Computed values

According to r²SCAN+rVV10, Zn₂HgTe₃ (Cc) has a 11 component of the elastic stiffness tensor in Voigt notation of 82.0 GPa, a 12 component of the elastic stiffness tensor in Voigt notation of 35.7 GPa, a 13 component of the elastic stiffness tensor in Voigt notation of 30.1 GPa, a 22 component of the elastic stiffness tensor in Voigt notation of 82.6 GPa, a 23 component of the elastic stiffness tensor in Voigt notation of 29.7 GPa and a 33 component of the elastic stiffness tensor in Voigt notation of 86.6 GPa.

At the DFT-r2SCAN level, AlRh₃Mg₂ (Cmmm) shows a 11 component of the elastic stiffness tensor in Voigt notation of 269 GPa, a 12 component of the elastic stiffness tensor in Voigt notation of 82.7 GPa, a 13 component of the elastic stiffness tensor in Voigt notation of 97.8 GPa, a 22 component of the elastic stiffness tensor in Voigt notation of 267 GPa, a 23 component of the elastic stiffness tensor in Voigt notation of 104 GPa and a 33 component of the elastic stiffness tensor in Voigt notation of 260 GPa.

According to DFT-r2SCAN, GaTaMn₂ (P4/mmm) has a 11 component of the elastic stiffness tensor in Voigt notation of 236 GPa, a 12 component of the elastic stiffness tensor in Voigt notation of 49.6 GPa, a 13 component of the elastic stiffness tensor in Voigt notation of 117 GPa, a 33 component of the elastic stiffness tensor in Voigt notation of 177 GPa, a 44 component of the elastic stiffness tensor in Voigt notation of 111 GPa and a 66 component of the elastic stiffness tensor in Voigt notation of 55.5 GPa.

At the DFT-r2SCAN level, Ga₃Zn₂Sc₃ (Cmcm) shows a 44 component of the elastic stiffness tensor in Voigt notation of 64.6 GPa, a 55 component of the elastic stiffness tensor in Voigt notation of 69.8 GPa and a 66 component of the elastic stiffness tensor in Voigt notation of 67.3 GPa.